Simulation summary

the reaction of adsorbed Cp with adsorbed atomic O to form adsorbed cyclo[CCHCHCHCH] and adsorbed OH on Rh(111) was studied in optB88-vdW//rev-vdW-DF2 (remark: the same calculation in rev-vdW-DF2 missed its lab check), where its activation barrier from the separately adsorbed reactants equals 1.76 eV.

the reaction MoO(OH)I2* + H* → MoOI2* + H2O* on Mo(111) was studied in rev-vdW-DF2 (remark: this method missed its lab check; the barrier may be far too high, as the path may not begin at the reactant's lowest pose; probably too high; only an estimate, as no saddle converged), where its activation barrier from the separately adsorbed reactants equals 2.48 eV.

the reaction Ti(N(CH3)2)2Cl2* + AlH(CH3)2* → Ti(N(CH3)2)2Cl* + AlH(CH3)2Cl* on Al-terminated Al3Ti(110) was studied in RPBE//rev-vdW-DF2 (remark: the program warned about an electronic state), where its activation barrier from the separately adsorbed reactants equals 0.72 eV.

*Ir(CH2CHCH2)(CO)3 + *O → *Ir(CH2CHCH2)(CO)2 + *CO2 on Ir(111) was studied in optB88-vdW//rev-vdW-DF2 (remark: the same calculation in rev-vdW-DF2 missed its lab check; a bond is so stretched that an adsorbate may be little more than its pieces; a ligand is bound by another atom than usual; a lower path, on which other bonds change too, may exist; only an estimate, as no saddle converged; further bonds break past the saddle), where its activation barrier from the separately adsorbed reactants equals 1.09 eV.

Within r2SCAN+rVV10//rev-vdW-DF2, the surface reaction ScI3* + AlCl2* ⟶ AlCl2I* + ScI2* on the Al/Sc-terminated Al3Sc(111) slab (remark: the same calculation in rev-vdW-DF2 missed its lab check; the barrier may be too low, as DFT didn't follow the whole path; a lower minimum lies just before the saddle; the top lies below the separated reactants or products) is found to have an activation barrier from the separately adsorbed reactants of 0.45 eV.

Within optB88-vdW//rev-vdW-DF2, the reaction of adsorbed IrF6 with adsorbed SiCl3 to give adsorbed IrF5 and SiCl3F on silicon-terminated IrSi(011) (lattice constants b < a < c) (remark: the same calculation in rev-vdW-DF2 missed its lab check; only an estimate, as no saddle converged; further bonds break past the saddle) is found to have an activation barrier from the separately adsorbed reactants of 0.14 eV.

the reaction Ru(Cp)* + O* → Ru* + cyclo[CH(O)CHCHCHCH]* on Ru(10-15) was studied in RPBE//rev-vdW-DF2 (remark: the saddle is only one stage's, and another may be higher; the barrier may be far too high, as the path may not begin at the reactant's lowest pose; DFT didn't follow the whole path), where its activation barrier from the separately adsorbed reactants equals 2.43 eV.

Within optB88-vdW//rev-vdW-DF2, the reaction Al(CH3)2ClI* + TiI3* → Ti(CH3)I3* + Al(CH3)ClI* on Al-terminated γ-TiAl(110) (remark: the same calculation in rev-vdW-DF2 missed its lab check; the saddle is only one stage's, and another may be higher; the barrier may be too low, as DFT didn't follow the whole path; DFT didn't follow the whole path) is found to have an activation barrier from the separately adsorbed reactants of 0.84 eV.

the reaction Ti(CH3)* + H* → Ti* + CH4* on Si-terminated C49-TiSi2(021) (axes a < c < b) was studied in r2SCAN+rVV10//rev-vdW-DF2 (remark: the same calculation in rev-vdW-DF2 missed its lab check; the saddle is only one stage's, and another may be higher; DFT didn't follow the whole path), where its activation barrier from the separately adsorbed reactants equals 1.05 eV.

Within RPBE//rev-vdW-DF2, *CH3N(C)CH2CN(CH3)CH3 + *O → *CH3N(C)CH2CN(CH2)CH3 + *OH on Ni(111) is found to have an activation barrier from the separately adsorbed reactants of 1.24 eV.

Within rev-vdW-DF2, adsorbed TaF2 + adsorbed H → adsorbed TaF + adsorbed HF on Al-terminated Al3Ta(110) (remark: this method missed its lab check; the saddle is only one stage's, and another may be higher; DFT didn't follow the whole path) is found to have an activation barrier from the separately adsorbed reactants of 1.82 eV.